DFT results

Within LAK on r2SCAN geometries, an O atom (neighbours Ga at 1.89 Å (which has 4 O), In at 2.12 Å (6 O), Zn at 2.17 Å (4 O), In at 2.19 Å (5 O); 2.78 Å from the defect) at an O vacancy (charge 0; the missing O was bonded to 1 In, 1 Ga and 2 Zn; nearest metals In at 1.7 Å, Zn at 1.9 Å, Zn at 2.1 Å, Ga at 2.6 Å and In at 3.3 Å) in non-crystalline InGaZnO<sub>4</sub> (remark: such values missed their lab check; a learned potential made the glass) is found to have a quadrupole coupling C_Q of ¹⁷O of -2.76 MHz and a field-gradient asymmetry η of 0.26.